DFT results

We ran mTASK on TiIr5 (F-43m) and found that its calculated bandgap is 0.0 eV.

When BiIn2Ni3 (P63/mmc) is calculated with DFT (PBEsol), the calculated bandgap is 0.0 eV.

We ran HSE06 hybrid DFT on In3Pd4 (R-3) (ε_[1-100] = +1.5%, uniaxial) and found that its calculated bandgap is 0.0 eV.

We ran HSE12s on CoTa (P4/mmm) (lattice fixed to that of TaPd) and found that its calculated bandgap is 0.0 eV.

We ran HSE06 hybrid DFT on magnesium gallate (MgGa2O4) (Pnma) ([100]–[010] shear strain: +3.38%) and found that its calculated bandgap is 4.8 eV.

When Sb4Te3 (R-3m) (biaxially strained by -0.75% in the (0001) plane) is calculated with optPBE-vdW, the calculated bandgap is 0.0 eV.

When CuCoRh4Ru2 (C222) is calculated with DFT (PBEsol), the calculated bandgap is 0.0 eV.

We ran DFT (PBEsol) on Zn4Cu3Ag (P4/mmm) (+1.5% [001] uniaxial strain, lateral dimensions fixed) and found that its calculated bandgap is 0.0 eV.